HSE run on Mg1 Sb4 Te7 (P-3m1, no. 164) finished: theoretical Eg (direct) = 0.40 eV, theoretical SOC-corrected band gap = 0.08 eV
r2SCAN+rVV10 run on Bi3 Sb1 Te6 (R3m, no. 160), neutral Te vacancy (V_{Te}) finished: ΔM_tot per vacancy = 0.00 Bohr magnetons
r2SCAN+rVV10 run on La4 O4 S3 (Amm2, no. 38) finished: heat of formation = -3.2 eV per atom
G₀W₀@r2SCAN, with spin-orbit coupling where it matters, at 300 K run on F6 Mg1 Rb2 Zn1 (P4/mmm, no. 123), start: r²SCAN, carriers: holes finished: m*_DOS (holes, G0W0) = 2.93 m_e
r²SCAN run on zircon-type yttrium orthoarsenate (I4_1/amd, no. 141), S interstitial (S_{i}) (remark: with the framework broken) finished: Eb of one added S atom = -3.76 eV
r²SCAN run on B33 ZrPd(111) surface finished: work function = 3.9 eV
r²SCAN run on Dy2CuGe2O8 (Cm) finished: atomic volume = 12 Å^3/atom
r²SCAN run on Hf5Pb3B (P63/mcm), (0001) surface finished: work function = 3.5 eV
r²SCAN run on Ga3 Zr5(411) surface (I4/mcm, no. 140), slab: large finished: energy of fluorine adsorption with the regularized-restored SCAN (r²SCAN) functional = -3.144 eV
r²SCAN run on Ga3 Rh4 Y1 (P4/mmm, no. 123) finished: G = 71 GPa, E-modulus = 188 GPa
r²SCAN run on Cu1 Si1 Zr1(210) surface (Pnma, no. 62), slab: large finished: energy of hydrogen adsorption with the regularized-restored SCAN (r²SCAN) functional = -0.59 eV, energy of sulfur adsorption with the regularized-restored SCAN (r²SCAN) functional = -2.51 eV, r²SCAN adsorption energy difference ΔE_H* − ΔE_S* = 1.92 eV
r²SCAN run on NaBi3O4Br2 (Amm2), (104) surface finished: surface energy = 0.5 J/m2